DD-PBE0 on HSE06 geometries predicts that Au on a lattice site neighboring a Cr interstitial defect (Au_Si–Cr_i) in diamond cubic elemental silicon (charge -1, spin 2, about Cs symmetry, nucleus: Si with 4 Si at 2.32 to 2.42 Å and 1 Cr at 2.51 Å, 2.51 Å from the atom with the most spin) (remark: sensitive to the k-mesh; the isotropic part lacks core polarization) has an isotropic ²⁹Si hyperfine coupling a of 9.40 MHz and an axial ²⁹Si hyperfine coupling b (A∥ = a + 2b) of 1.18 MHz.
PBEsol on HSE06 geometries predicts that a Si-on-C antisite defect neighboring vanadium replacing Si in 4H-carborundum (4H polytype, charge +2, spin 1/2, on the hexagonal site of C and the hexagonal site of Si, about Cs symmetry, nucleus: Si with 4 C at 1.88 to 1.90 Å, 3.59 Å from the atom with the most spin, mean of 2 alike) (remark: rough, as it's sensitive to the k-mesh; the isotropic part lacks core polarization) has an isotropic ²⁹Si hyperfine coupling a of -10.7 MHz and an axial ²⁹Si hyperfine coupling b (A∥ = a + 2b) of -0.84 MHz.